Simulation summary

Crystal; Case; Functional; Remark; Result
cyclo[C(CHCH3)CHCHCHCH]* → cyclo[C(CHCH2)CHCHCHCH]* + H* on Ir(111); -; optB88-vdW//rev-vdW-DF2; the same calculation in rev-vdW-DF2 missed its lab check; "activation barrier from the adsorbed reactant 0.81 eV; energy of the transition state relative to the gas-phase reactant -2.68 eV"
amorphous SiO2 bearing 4.1 OH groups per square nanometer; "Ta atom (in C10H31N5Ta; bonded to 5 N, and to O of the surface) of reacted Ta(NMe2)5 (turned into C10H31N5Ta (with H from the slab, on O)), areal coverage of 0.69 per square nanometer"; PBEsol ΔSCF on r2SCAN+rVV10 geometries; "its lab check passed, but had no case like this; one small patch, and a learned potential made the glass; the surface is metastable, as it has a lower form; its calibration, in a metal, may not carry over; other products may be lower; less sure for a transition metal in a compound"; core-level Ta 4f7/2 binding energy (from the vacuum level of the adsorbate-free surface, calibrated to one measured line) 29.42 eV